Simulation summary

With PBEsol on HSE06 geometries, we obtain for Hf on In's site next to interstitial O in InGaZnO4 in P2/m (Ga and Zn ordered in rows, charge 0, spin 1/2, on the In site with 6 O at a mean 2.19 Å, about Cs symmetry, nucleus: In with 6 O at 2.13 to 2.28 Å, 3.04 Å from the atom with the most spin, mean of 2 alike) (remark: this charge is never the stable one) a quadrupole coupling eQVzz/h of ¹¹⁵In of -183 MHz and a net spin on the atom (in its Voronoi cell) of 0.000 electrons.